First-principles data

PET-OMAD-S (machine-learned potential) run on Mg₅ZnO₆ (space group #157) finished: volume per atom = 11.9 Å³ per atom